First-principles data

Calculations on K_i in pyrochlore Lu2Ru2O7 with r²SCAN yield a ΔM_tot of the cell on adding one K atom of 4.98 μ_B.